Computed values

(001) CaF₂ surface (Pnma), top layer F, then Ca, from the bulk band edges
functional: r2SCAN meta-GGA
electron affinity χ: -0.69 eV

(111̄) K₄Ti₃S₁₄ surface (C2/c), top layer K, then S, from the bulk band edges
functional: r2SCAN meta-GGA
electron affinity χ: 2.47 eV

Cs2KFeF6 (Fm-3m), (100) surface, ending in F over 2 Cs, from the bulk band edges
functional: r2SCAN+U
electron affinity χ: 2.35 eV

(100) monoclinic Dy₂O₃ surface, top layer half a plane of O, then DyO, from the bulk band edges
functional: r2SCAN meta-GGA
remark: 4f levels left out
electron affinity χ: 2.00 eV

(100) GaTaO₄ surface (C2/m), top layer O, then Ga, O and O, from the bulk band edges
functional: HSE06 hybrid DFT
electron affinity χ: 2.84 eV

(100) Dion–Jacobson RbNdTa₂O₇ surface (P4/mmm), top layer Ta₂O₅, then RbNdO₂, from the bulk band edges
functional: HSE06 hybrid DFT
remark: 4f levels left out
electron affinity χ: 3.07 eV

(210) tetragonal TiSnO₃ surface, top layer half a plane of SnO, then TiO₂, from the bulk band edges
functional: HSE06 hybrid DFT
electron affinity χ: 3.57 eV

LuYO₂(O₂) (Cm), (100) surface, top layer O, then O and Y, from the bulk band edges
functional: HSE06 hybrid DFT
electron affinity χ: 1.11 eV

(100) PtGeSeS₂ surface (C2/m), top layer S, then PtS, from the bulk band edges
functional: r2SCAN+rVV10
electron affinity χ: 4.70 eV

(001) ordered Ba₀.₈Sr₀.₂SnO₃ surface (P4/mmm), top layer SnO₂, then SrO, from the bulk band edges
functional: HSE06 hybrid DFT
electron affinity χ: 3.65 eV

(001) ErBi₂O₄Br surface (P4/mmm), top layer half a plane of Br, then Bi, from the bulk band edges
functional: HSE06 hybrid DFT
remark: 4f levels left out
electron affinity χ: 5.02 eV

(001) K₂Pd₃S₄ surface (Fddd), top layer K, then 2 S, from the bulk band edges
functional: HSE06 hybrid DFT
electron affinity χ: 2.32 eV